With DFT (PBEsol), we obtain for NaNO2 (space group Imm2) (-2.4% biaxial strain in the (100) plane) a distance from oxygen to the furthest atom in its first coordination sphere of 1.266 Å and a strain perpendicular to the (100) plane of 2.639 %.

With DFT (PBEsol), we obtain for Te2P2O9 (space group Cc, monoclinic) (+1% uniaxial strain along [100]) a distance from oxygen to the furthest atom in its first coordination sphere of 1.921 Å and a mean ε_trans of -0.262 %.

Calculations on HfMo2TiO8 (space group P2/m) (+0.5% uniaxial strain along [001]) with r2SCAN meta-GGA yield a distance from oxygen to the furthest atom in its first coordination sphere of 2.096 Å and a mean ε_trans of -0.191 %.

With DFT (PBEsol), we obtain for Pb2ZrSnO6 (space group Amm2, orthorhombic) (-1.5% biaxial strain in the (100) plane) a distance from oxygen to the furthest atom in its first coordination sphere of 2.131 Å and a strain perpendicular to the (100) plane of 1.063 %.

Calculations on SnO (space group Pmn2_1, orthorhombic) (+0.5% biaxial strain in the (010) plane) with PBE+D3(BJ) yield a distance from oxygen to the furthest atom in its first coordination sphere of 2.170 Å and a strain perpendicular to the (010) plane of -0.209 %.

Calculations on SnGeSi2O8 (space group Cmmm) (at 10 GPa) with DFT (PBEsol) yield a distance from oxygen to the furthest atom in its first coordination sphere of 2.182 Å and a relative change in volume ΔV/V_0 of -3.637 %.

Calculations on KLaTi2O6 (space group Amm2, orthorhombic) with DFT (PBE) yield a distance from oxygen to the furthest atom in its first coordination sphere of 2.088 Å.

With DFT (PBEsol), we obtain for Pb2HfTiO6 (space group Pmm2, orthorhombic) (-0.5% biaxial strain in the (001) plane) a distance from oxygen to the furthest atom in its first coordination sphere of 2.275 Å and a strain perpendicular to the (001) plane of 0.770 %.

Calculations on GeSi3O8 (space group C2, monoclinic) (+1.2% biaxial strain in the (001) plane) with r2SCAN meta-GGA yield a distance from oxygen to the furthest atom in its first coordination sphere of 1.739 Å.

Calculations on Nb2O5 (space group P2/m, monoclinic) (-1% uniaxial strain along [010]) with r2SCAN meta-GGA yield a distance from oxygen to the furthest atom in its first coordination sphere of 2.226 Å and a mean ε_trans of 0.211 %.

Calculations on Sr3LaTaAl3O12 (space group Amm2, orthorhombic) (+1.6% uniaxial strain along [100]) with DFT (PBEsol) yield a distance from oxygen to the furthest atom in its first coordination sphere of 1.972 Å and a mean ε_trans of -0.422 %.

Calculations on cotunnite HfO2 (space group Pnma, orthorhombic) (-1.5% biaxial strain in the (100) plane) with r2SCAN meta-GGA yield a distance from oxygen to the furthest atom in its first coordination sphere of 2.286 Å and a strain perpendicular to the (100) plane of 1.157 %.